Crystal & Case & Theory & Surface energy [J/m²] \\
\hline
(100)-oriented beta-BaMo$_2$TeO$_9$ surface & top layer O (out of 3 O), then 2 O (out of 3 O) and Mo$_2$O & r2SCAN meta-GGA & 0.5 \\